formula, space group, functional, result
LaAuIn2, I4/mmm, DFT-r2SCAN, "plasma energy 4.43 eV; Fermi velocity vF (rms) 6.60 ×10⁵ m/s; ρ0 × λ 17.9 ×10⁻¹⁶ Ω m²; minimum plasma energy ħω_p 3.74 eV; ωp,max 4.74 eV; resistivity–mean free path product along the best axis 15.8 ×10⁻¹⁶ Ω m²"
Mn7PtN2, P4/mmm, DFT-r2SCAN, "plasma energy 1.91 eV; Fermi velocity vF (rms) 1.88 ×10⁵ m/s; ρ0 × λ 28.0 ×10⁻¹⁶ Ω m²; minimum plasma energy ħω_p 0.41 eV; ωp,max 2.32 eV; resistivity–mean free path product along the best axis 19.1 ×10⁻¹⁶ Ω m²"
tetragonal barium rhodium copper antimonide (BaRhCuSb2), "P4/nmm, #129", DFT-r2SCAN, "plasma energy 3.86 eV; Fermi velocity vF (rms) 4.73 ×10⁵ m/s; ρ0 × λ 17.3 ×10⁻¹⁶ Ω m²; minimum plasma energy ħω_p 1.40 eV; ωp,max 4.62 eV; resistivity–mean free path product along the best axis 12.3 ×10⁻¹⁶ Ω m²"
BaNiIrGe2, I-4m2, DFT-r2SCAN, "plasma energy 3.63 eV; Fermi velocity vF (rms) 4.60 ×10⁵ m/s; ρ0 × λ 18.2 ×10⁻¹⁶ Ω m²; minimum plasma energy ħω_p 2.88 eV; ωp,max 3.95 eV; resistivity–mean free path product along the best axis 15.2 ×10⁻¹⁶ Ω m²"
monoclinic barium indium silicide (Ba3InSi), "C2/m, #12", DFT-r2SCAN, "plasma energy 2.07 eV; Fermi velocity vF (rms) 3.53 ×10⁵ m/s; ρ0 × λ 46.7 ×10⁻¹⁶ Ω m²; minimum plasma energy ħω_p 0.77 eV; ωp,max 3.31 eV; resistivity–mean free path product along the best axis 19.4 ×10⁻¹⁶ Ω m²"
trigonal intermetallic LaNiPdGa, "P-3m1, #164", DFT-r2SCAN, "plasma energy 4.54 eV; Fermi velocity vF (rms) 5.25 ×10⁵ m/s; ρ0 × λ 13.3 ×10⁻¹⁶ Ω m²; minimum plasma energy ħω_p 3.33 eV; ωp,max 5.04 eV; resistivity–mean free path product along the best axis 11.1 ×10⁻¹⁶ Ω m²"
tetragonal intermetallic Zr5Rh4Zn, "P4/mmm, #123", DFT-r2SCAN, "plasma energy 4.83 eV; Fermi velocity vF (rms) 4.59 ×10⁵ m/s; ρ0 × λ 10.1 ×10⁻¹⁶ Ω m²; minimum plasma energy ħω_p 3.14 eV; ωp,max 5.48 eV; resistivity–mean free path product along the best axis 7.96 ×10⁻¹⁶ Ω m²"
monoclinic intermetallic VNi4Pt, "P21/m, #11", DFT-r2SCAN, "plasma energy 2.90 eV; Fermi velocity vF (rms) 2.02 ×10⁵ m/s; ρ0 × λ 13.3 ×10⁻¹⁶ Ω m²; minimum plasma energy ħω_p 2.47 eV; ωp,max 3.09 eV; resistivity–mean free path product along the best axis 10.7 ×10⁻¹⁶ Ω m²"
trigonal intermetallic Pd4Cu7Au, "P-3m1, #164", DFT-r2SCAN, "plasma energy 6.55 eV; Fermi velocity vF (rms) 8.42 ×10⁵ m/s; ρ0 × λ 9.85 ×10⁻¹⁶ Ω m²; minimum plasma energy ħω_p 6.53 eV; ωp,max 6.56 eV; resistivity–mean free path product along the best axis 9.51 ×10⁻¹⁶ Ω m²"
La6Ag3N2, I4/mmm, DFT-r2SCAN, "plasma energy 2.58 eV; Fermi velocity vF (rms) 2.77 ×10⁵ m/s; ρ0 × λ 23.0 ×10⁻¹⁶ Ω m²; minimum plasma energy ħω_p 0.99 eV; ωp,max 3.09 eV; resistivity–mean free path product along the best axis 16.3 ×10⁻¹⁶ Ω m²"
LuCu3Al2, Cmmm, DFT-r2SCAN, "plasma energy 5.75 eV; Fermi velocity vF (rms) 7.42 ×10⁵ m/s; ρ0 × λ 11.6 ×10⁻¹⁶ Ω m²; minimum plasma energy ħω_p 5.69 eV; ωp,max 5.82 eV; resistivity–mean free path product along the best axis 11.2 ×10⁻¹⁶ Ω m²"
rhombohedral titanium chromium silicide (Ti2Cr3Si), "R-3m, #166", DFT-r2SCAN, "plasma energy 4.02 eV; Fermi velocity vF (rms) 3.00 ×10⁵ m/s; ρ0 × λ 9.86 ×10⁻¹⁶ Ω m²; minimum plasma energy ħω_p 3.91 eV; ωp,max 4.07 eV; resistivity–mean free path product along the best axis 9.61 ×10⁻¹⁶ Ω m²"
Y5Pd4Pt, P4/mmm, DFT-r2SCAN, "plasma energy 6.01 eV; Fermi velocity vF (rms) 7.26 ×10⁵ m/s; ρ0 × λ 10.2 ×10⁻¹⁶ Ω m²; minimum plasma energy ħω_p 5.85 eV; ωp,max 6.09 eV; resistivity–mean free path product along the best axis 9.79 ×10⁻¹⁶ Ω m²"
MgTiIn2, P4/mmm, DFT-r2SCAN, "plasma energy 3.45 eV; Fermi velocity vF (rms) 4.41 ×10⁵ m/s; ρ0 × λ 20.3 ×10⁻¹⁶ Ω m²; minimum plasma energy ħω_p 3.09 eV; ωp,max 3.62 eV; resistivity–mean free path product along the best axis 18.9 ×10⁻¹⁶ Ω m²"
tetragonal palladium gallium phosphide (Pd5GaP), "P4/mmm, #123", DFT-r2SCAN, "plasma energy 3.14 eV; Fermi velocity vF (rms) 7.05 ×10⁵ m/s; ρ0 × λ 37.0 ×10⁻¹⁶ Ω m²; minimum plasma energy ħω_p 2.96 eV; ωp,max 3.47 eV; resistivity–mean free path product along the best axis 29.0 ×10⁻¹⁶ Ω m²"
monoclinic intermetallic Y3CoGa, "C2/m, #12", DFT-r2SCAN, "plasma energy 1.88 eV; Fermi velocity vF (rms) 2.42 ×10⁵ m/s; ρ0 × λ 35.4 ×10⁻¹⁶ Ω m²; minimum plasma energy ħω_p 1.33 eV; ωp,max 2.49 eV; resistivity–mean free path product along the best axis 19.9 ×10⁻¹⁶ Ω m²"
monoclinic intermetallic Pd2Ag3Au4, "C2/m, #12", DFT-r2SCAN, "plasma energy 5.82 eV; Fermi velocity vF (rms) 9.14 ×10⁵ m/s; ρ0 × λ 14.1 ×10⁻¹⁶ Ω m²; minimum plasma energy ħω_p 5.62 eV; ωp,max 6.14 eV; resistivity–mean free path product along the best axis 13.1 ×10⁻¹⁶ Ω m²"
tetragonal intermetallic Fe3Pd12Ga, "P4/mmm, #123", DFT-r2SCAN, "plasma energy 3.90 eV; Fermi velocity vF (rms) 4.10 ×10⁵ m/s; ρ0 × λ 17.1 ×10⁻¹⁶ Ω m²; minimum plasma energy ħω_p 3.70 eV; ωp,max 3.99 eV; resistivity–mean free path product along the best axis 15.9 ×10⁻¹⁶ Ω m²"
hexagonal lanthanum silver gold germanide (La2AgAuGe2), "P-6m2, #187", DFT-r2SCAN, "plasma energy 1.32 eV; Fermi velocity vF (rms) 3.37 ×10⁵ m/s; ρ0 × λ 114 ×10⁻¹⁶ Ω m²; minimum plasma energy ħω_p 0.68 eV; ωp,max 1.55 eV; resistivity–mean free path product along the best axis 85.8 ×10⁻¹⁶ Ω m²"
TaNiAu2, P4mm, DFT-r2SCAN, "plasma energy 5.42 eV; Fermi velocity vF (rms) 5.37 ×10⁵ m/s; ρ0 × λ 9.57 ×10⁻¹⁶ Ω m²; minimum plasma energy ħω_p 4.84 eV; ωp,max 5.69 eV; resistivity–mean free path product along the best axis 8.19 ×10⁻¹⁶ Ω m²"
NiAu2Zn, Fm-3m, DFT-r2SCAN, plasma energy 7.36 eV; Fermi velocity vF (rms) 8.37 ×10⁵ m/s; ρ0 × λ 7.68 ×10⁻¹⁶ Ω m²
orthorhombic Sm2CuAs3O, "Pnma, #62", DFT-r2SCAN, "plasma energy 2.99 eV; Fermi velocity vF (rms) 8.06 ×10⁵ m/s; ρ0 × λ 47.8 ×10⁻¹⁶ Ω m²; minimum plasma energy ħω_p 0.21 eV; ωp,max 4.43 eV; resistivity–mean free path product along the best axis 23.7 ×10⁻¹⁶ Ω m²"
hexagonal intermetallic Nb2CoGa3, "P63/mmc, #194", DFT-r2SCAN, "plasma energy 2.06 eV; Fermi velocity vF (rms) 2.29 ×10⁵ m/s; ρ0 × λ 28.4 ×10⁻¹⁶ Ω m²; minimum plasma energy ħω_p 1.45 eV; ωp,max 2.31 eV; resistivity–mean free path product along the best axis 22.7 ×10⁻¹⁶ Ω m²"
monoclinic hafnium titanium gold carbide (Hf2Ti4Au3C3), "C2/c, #15", DFT-r2SCAN, "plasma energy 2.76 eV; Fermi velocity vF (rms) 2.67 ×10⁵ m/s; ρ0 × λ 19.0 ×10⁻¹⁶ Ω m²; minimum plasma energy ħω_p 1.61 eV; ωp,max 3.24 eV; resistivity–mean free path product along the best axis 14.3 ×10⁻¹⁶ Ω m²"